First-principles data

We ran r2SCAN on an O atom (bonded to 1 Ga and 3 Zn; 3.17 Å from the defect) at an O vacancy (charge +2; the missing O was bonded to 3 In and 1 Zn; nearest metals Zn at 1.7 Å, In at 2.2 Å, In at 2.3 Å, Ga at 3.1 Å and Ga at 3.3 Å) in amorphous InGaZnO₄ (remark: such values missed their lab check; a learned potential made the glass; includes a lasting rearrangement of the glass) and found that its quadrupole coupling C_Q of ¹⁷O is -3.19 MHz and its field-gradient asymmetry η is 0.81.

We ran LAK ΔSCF on r2SCAN geometries on a Ga atom (neighbours O at 1.77, 1.86, 1.87 and 1.88 Å; nearest metal In at 2.76 Å; 2.41 Å from the defect) at an O vacancy (charge +2; the missing O was bonded to 2 In and 1 Ga; nearest metals In at 2.3 Å, Ga at 2.4 Å, In at 2.4 Å, In at 2.7 Å and Ga at 3.5 Å) in a-InGaZnO (In:Ga:Zn = 2:1:1) (remark: not checked against measurements; a learned potential made the glass; includes a lasting rearrangement of the glass; without the cell's charged background, about 0.2 eV higher per unit of positive charge) and found that its core-level Ga 2p binding-energy shift (relative to its element's mean in the defect-free film) is -0.16 eV.

We ran r2SCAN+rVV10 on the band of the antisymmetric Si-N stretch of N bonded to Hf and two Si (one mode per cell) at the reacting site after the step N-HfCl3* + NH3 → N-HfCl2(NH2)* + HCl (earlier: HfCl4 binds at N-H and loses Cl as HCl) on NH₂/NH-terminated β-Si₃N₄(0001) (6.0 NH₂ nm⁻², 6.0 NH nm⁻²) (simulation cell of 1.5 nm²) (remark: the product may have lower forms) and found that its mean length of the stretching bonds is 1.696 Å, its Cartesian force constant between the bond's two atoms (along the bond) is 20.2 eV/Å² and its share of the named motion in the band is 68 %.

When an unsupported (101) film with a thickness of 0.75 nm, made of tetragonal CuAl₂ (copper dialuminide) (I4/mcm) (12-atomic-layer slab, both surfaces Al-terminated, unrelaxed spacing of 0.34 Å to the subsurface Cu layer, ordered H adlayer (4.3 atoms/nm²) on the top surface, T = 300 K, transport along [010]) is calculated with PBEsol on rescaled r2SCAN geometries (remark: not checked against measurements), the ballistic conductance per width (Fermi level shifted by -0.2 eV) is 5.45 G₀/nm, the ballistic conductance per width (Fermi level shifted by -0.1 eV) is 4.74 G₀/nm, the ballistic conductance per width (Fermi level shifted by +0.1 eV) is 5.51 G₀/nm and the ballistic conductance per width (Fermi level shifted by +0.2 eV) is 5.52 G₀/nm.

When the recoil ejection of SiF3 from the surface of Si0.5Ge0.5(100)-(2×1), with one H on each dimer atom, then modified (H replaced by F: 6.5 per nm²) (SiF₃ launched as a whole with 3.594 eV along the outward normal, its Si having 1 bond to surface Ge and lying 0.98 Å below the outermost atom, 1.22 nm² surface cell, T = 0 K, single trajectory) is calculated with r2SCAN molecular dynamics, the rise of the SiF3 (at 20.82 fs) is 0.57 Å, the rise of the SiF3 (at 40.43 fs) is 1.02 Å, the rise of the SiF3 (at 69.85 fs) is 1.54 Å, the rise of the SiF3 (at 112.35 fs) is 2.01 Å and the rise of the SiF3 (at 184.27 fs) is 2.52 Å.

When the gas-phase dissociative ionization e⁻ + GeHF → GeH⁺ + F + 2 e⁻ is calculated with PBE0-D3(BJ)//ωB97X-D3(BJ) (remark: not checked against measurements), the thermochemical threshold energy at 0 K is 12.99 eV.

When an isolated slab with 6 metal-atom layers built from bulk ferroelectric Pca21 Hf₀.₅Zr₀.₅O₂ in the (010) orientation (P ∥ c, alt. Hf/Zr planes, O swapped for 2 F on both sides, 2× per side per 27 Å²) is calculated with r2SCAN+rVV10 (remark: not checked against measurements; it may have no barrier to the lower form; only metastable), the mean bond length of F bound to 2 cations (at the surface) is 2.13 Å, the mean Bader charge of F bound to 2 cations (at the surface) is -0.74 e, the mean bond length of O bound to 4 cations (at the surface) is 2.21 Å and the mean Bader charge of O bound to 4 cations (at the surface) is -1.33 e.

When Sb on C's site in 3C-SiC (F-43m) (charge +1, no free-carrier scattering, 1e20 defects/cm³) is calculated with r2SCAN + T-matrix and Boltzmann transport (remark: this method missed its lab check on dopants that give free carriers; may not be converged in the phonon mesh), the lattice thermal conductivity at 300 K (with only the defect's mass change) is 193 W/(m K).

We ran RPBE//rev-vdW-DF2 on fluorine adatom on carbon-precovered molybdenum (110) (7.1 × 10¹⁴ C atoms/cm²) (A = 1.12 nm²) (remark: the same calculation in rev-vdW-DF2 missed its lab check on clean surfaces; the surface itself rearranges; the layer has a lower arrangement that the search missed; the search may have missed a lower arrangement of the layer; may include a further rebuilding of the surface) and found that its adsorption energy (negative if bound) is -5.24 eV and its change in adsorption energy from the clean surface (positive if weaker) is -0.63 eV.

When coordination of the HO₂⁻ anion to [Al(HO₂)₂(H₂O)₄]⁺ in water to yield neutral [Al(HO₂)₃(H₂O)₃] and release one H₂O (ligand, in any protonation state: peroxide) is calculated with r2SCAN-D4/SMD//B3LYP-D4 with no outer waters (remark: the same calculation in ωB97M-V/SMD missed its lab check; the method's mean absolute error on like measurements is 8.8 log units), the log10 of the binding constant at 25 °C is 14.2.

We ran ωB97M-V//ωB97X-D3(BJ) on dissociative electron capture by gaseous CF₂ClI to give CF₂I + Cl⁻ (remark: not checked against measurements) and found that its thermochemical threshold energy at 0 K is -0.16 eV.

When the reaction Ru(tmm)(CO)3 → Ru(tmm)(CO)2* + CO* (Ru(tmm)(CO)3 = tricarbonyl(trimethylenemethane)ruthenium) at a full inhibitor layer of ethanethiol (bound by EtSH → C2H5S* + ½ H2; 6.3 per nm²) on bare Ru(0001) (1.57 nm² cell) is calculated with rev-vdW-DF2//r2SCAN+rVV10 (remark: not checked against measurements; a spectator ligand has slipped on or left its metal; the inhibitors move aside, over an unknown barrier), the reaction energy (from the separated reactants to the adsorbed products) is 2.41 eV.